Q: What does r2SCAN+rVV10 give for Al/Ti co-doped Hf0.5Zr0.5O2 (12.5/6.25 cat.%, antipolar o-phase, Pbca) with 3.12% of its O sites vacant for charge balance (stress-free, one quasi-random Hf13Zr13Al4Ti2O62 cell)?
A: The mean Bader charge of Al is 2.59 e, the mean Bader charge of Hf is 2.72 e, the mean Bader charge of Zr is 2.68 e, the mean Bader charge of Ti is 2.33 e and the mean Bader charge of O is -1.38 e.

Task: estimate the rev-vdW-DF2//r2SCAN+rVV10 result for the reaction N-SiCl3* + N2H4 → N-SiCl2(NHNH2)* + HCl (co-reactant's ligand exchange; following N-H* + SiCl4 → N-SiCl3* + HCl; the grafted Si is bonded to one NH of the surface) on β-Si3N4(0001) with mixed NH2 (6.0 per nm²) and NH (6.0 per nm²) termination (1.50 nm² cell) (remark: r2SCAN+rVV10 missed its lab check on barriers).
Answer: activation barrier (from the adsorbed state) 0.69 eV and transition-state energy (relative to the separated reactants) 0.07 eV

Q: What does LAK on r2SCAN geometries give for an O atom (bonded to 1 In, 2 Ga and 1 Zn; 2.98 Å from the defect) at an O vacancy holding one H (charge -1; as H on metal; the missing O was bonded to 2 In and 1 Ga; nearest metals In at 1.8 Å, Ga at 2.1 Å, In at 2.4 Å, In at 3.5 Å and Ga at 3.5 Å) in a-InGaZnO4 (cooling rate 270 K/ps) (remark: such values missed their lab check; a learned potential made the glass; it may ionize in a larger cell; metals trap two of the electrons, and in HSE06 such forms are almost never as stable as charge +1)?
A: The quadrupole coupling C_Q of ¹⁷O is 2.75 MHz.

Task: estimate the r2SCAN+rVV10 result for the removal of one surface atom as SiF(g) on 4H-SiC(0001), with one OH on each top Si atom, after replacing 1.0 OH per nm² by F (0.98 nm² cell) (remark: not checked against measurements; an upper bound; on the hexagonally stacked one of this polytype's two terraces; the starting surface has a lower form).
Answer: removal energy (at the easiest site found, with any ligands taken from the surface) 9.75 eV